Computed values

Sn-doped GaN (P63mc, 6.25% of Ga sites substituted, 2.7×10²¹ cm⁻³), periodic dopant array, charge state q = 0, cell fixed to the undoped r2SCAN lattice, local symmetry 3m
functional: DFT-r2SCAN
remark: not checked against measurements
interatomic distance from Sn averaged over its first nearest neighbors (1NN): 2.064 angstrom
smallest first-neighbour distance around tin: 2.058 angstrom
maximum nearest-neighbour distance of Sn: 2.083 angstrom
distance of Sn from the ideal lattice position: 0.02 angstrom
average bond length of the replaced host atom before doping: 1.948 angstrom

B at the Σ3(111)[11̄0] coherent twin boundary in fcc Ir, interstitially segregated, 5.21 solute atoms per square nanometre
functional: PBEsol + SOC + Landauer transport
remark: the same calculation in r2SCAN missed its lab check on pure metals' clean boundaries; the solute hardly binds there; the solute's site lies off the boundary plane; may not be converged
additional specific resistance due to the solute: 0.147 fΩ m²
area-normalized resistance: 0.285 fΩ m²
average reflection probability R: 34.1 %
G/A (Landauer): 1.198 ×10¹⁵ S/m²

Mo₃Al [Pm3̄n], O trapped at a vacancy of Al, oxygen absorbed from gaseous O₂ at a site bordered by 4 Mo, counting the cost of creating the vacancy by moving one Al to its elemental phase
functional: PBEsol on rescaled r²SCAN geometries
remark: not checked against measurements
E_sol (no ZPE): 1.91 eV
solution energy including r2SCAN zero-point energy: 1.94 eV

reaction Ti(CH3CH(CH3)O)* → Ti(CH3C(CH3)O)* + H* on Si-terminated C49-TiSi2(021) (axes a < c < b)
functional: harmonic transition-state theory on RPBE//rev-vdW-DF2
remark: the barrier may be too low, as DFT didn't follow the whole path
log10 of the forward rate constant in s⁻¹ at 200 °C: 1.3
log10 of the forward rate constant in s⁻¹ at 300 °C: 3.3
log10 of the forward rate constant in s⁻¹ at 400 °C: 4.7
common logarithm of the rate constant of the back reaction in s⁻¹ per site, at 300 °C and unit coverages: 8.3

clean (0001) facet of Ru, reaction C6H13S* + H2O → HexSH + OH* at a full inhibitor layer of hexanethiol (bound by HexSH → C6H13S* + ½ H2; 5.7 per nm²), 1.57 nm² surface unit cell
functional: rev-vdW-DF2//r²SCAN+rVV10
remark: r2SCAN+rVV10 missed its lab check on layers' densities and losses
reaction energy before product desorption, relative to the separated reactants: 0.88 eV
reaction energy including product desorption, relative to the separated reactants: 2.48 eV
annealed-surface reaction energy, separated reactants to separated products: 2.21 eV
reaction energy for desorption of the gaseous product: 1.60 eV

amorphous HfO₂ with 6.7×10¹⁴ OH/cm², dimethylbis(methylcyclopentadienyl)hafnium adsorbed on a full inhibitor layer of acetic acid (bound by AcOH + OH* → C2H3O2* + H2O; 6.7 per nm²), 1.19 nm² surface unit cell
functional: r²SCAN+rVV10
remark: one patch of a glass that a learned potential made
minimum interatomic distance between H of the adsorbed molecule and C of the inhibitor layer: 2.64 angstrom
height of the precursor's Hf relative to the undisturbed layer's topmost non-H atom: 2.0 angstrom
Bader charge of the adsorbate: 0.02 e

gas-phase ion-pair formation e⁻ + PMe2(NHMe) → PMe2⁻ + NHMe⁺ (rearranged) + e⁻
functional: B2GP-PLYP-D3(BJ)//ωB97X-D3(BJ)
remark: not checked against measurements
reaction threshold energy from thermochemistry at 0 K: 8.59 eV

fluorinated (111) facet of bixbyite Y₂O₃ carrying 3.1 F per square nanometre, reaction Y* + 3 F* + Sn(acac)2(g) → Y vacancy + YF2(acac)(g) + SnF(acac)(g) at a top Y atom (originally bonded to 3 O and 3 F), surface unit cell of 1.94 nm²
functional: r²SCAN+rVV10
remark: this method missed its lab check on which materials etch
overall energy of reaction per atom etched: 7.69 eV

rhodium in place of aluminum at an asymmetric 52.2° Σ75 (3 4̄ 0)/(2 1̄1 10) grain boundary in RhAl with the CsCl structure, lowest-energy configuration found, 3.01 antisites/nm²
functional: LAK + Landauer transport
remark: the same calculation in r2SCAN missed its lab check on pure metals' clean boundaries
area-normalized resistance: 5.27 fΩ m²
average reflection probability R for electrons incident from the (3 4̄ 0) grain: 68.2 %
average reflection probability R for electrons incident from the (2 1̄1 10) grain: 68.0 %
G/A (Landauer): 0.1291 ×10¹⁵ S/m²

HfO2 on Si(001), O atom (bonded to 4 Hf at 2.05 to 2.27 Å; 2.6 Å from the defect's centre; 4.4 Å into the amorphous HfO2 from the interface) at an O vacancy (charge 0; 4.2 Å into the amorphous HfO2 from the interface) in a stack
functional: PBEsol ΔSCF on HSE06 geometries
remark: atoms' shifts narrowly missed their lab check; one small model of the interface
O 1s binding energy shift with respect to the same atom without the defect: 0.00 eV
contribution of initial-state effects to the oxygen 1s XPS shift compared with the same atom without the defect: 0.08 eV
final-state term of ΔE_B(O 1s) relative to the same atom in the defect-free model: -0.08 eV

4H-carborundum, aluminum hopping between interstitial positions, path: the lowest for long-range travel within one plane, charge +1
functional: DFT-PBEsol
remark: a rival form or path lies close; not checked against measurements
pressure derivative of the migration barrier, dE_m/dP: 0.8 Å³
dE_m/dε for in-plane biaxial strain, (001) plane (ε > 0 in tension): -136 meV/%
min. dE_m/dε over orientations (uniaxial stress ∥ [100], tensile ε > 0): -142 meV/%
(∂E_m/∂ε)_max over orientations, uniaxial stress along [100], tension positive: 69 meV/%

Σ77 (645)[11-2] symmetric tilt grain boundary in diamond-cubic Si
functional: DFT-r2SCAN
remark: not checked against measurements
bulk W_sep on the GB planes: 3.29 J m⁻²